Computed values

hexagonal AlFe2Sb (P-6m2) by r²SCAN+rVV10 => formation energy per atom 0.0 eV atom⁻¹
cubic SnRaF6 (F-43m) by r²SCAN => formation energy per atom -3.2 eV atom⁻¹
orthorhombic Cs2AgWS5H (Pmm2) by HSE06 => formation energy per atom -0.7 eV atom⁻¹
monoclinic Ti2Cu2O5 (C2/m) by r²SCAN => formation energy per atom -2.4 eV atom⁻¹
triclinic CrFeMnLaN4 (P1) by r²SCAN => formation energy per atom -0.8 eV atom⁻¹
monoclinic Sc2Mn2S5 (P2/c) by r²SCAN+rVV10 => formation energy per atom -1.6 eV atom⁻¹
Sb2B3N3Te2Br2 (P321) by r²SCAN+rVV10 => formation energy per atom -0.9 eV atom⁻¹
orthorhombic Ti2Se5 (Cmcm) by r²SCAN+rVV10 => formation energy per atom -1.0 eV atom⁻¹
monoclinic Ga2Zn11O14 (P2/m), ISPIN = 1 by r²SCAN+U => formation energy per atom -1.8 eV atom⁻¹
orthorhombic GaZnCo (Pmmm) by r²SCAN => formation energy per atom -0.1 eV atom⁻¹
rhombohedral BaZrB2O6 (R-3) by r²SCAN+rVV10 => formation energy per atom -3.2 eV atom⁻¹
orthorhombic SnZnSe2 (Pnma) by r²SCAN+rVV10 => formation energy per atom -0.6 eV atom⁻¹
Ta2Mo2SiB6 (Cmmm) by r²SCAN => formation energy per atom -0.5 eV atom⁻¹
monoclinic FeMnF6 (C2/c) by r²SCAN+U => formation energy per atom -2.7 eV atom⁻¹
Si3PCl (Pmn21) by r²SCAN+rVV10 => formation energy per atom -0.4 eV atom⁻¹
monoclinic VMnO4 (P2_1) by r²SCAN+U => formation energy per atom -2.2 eV atom⁻¹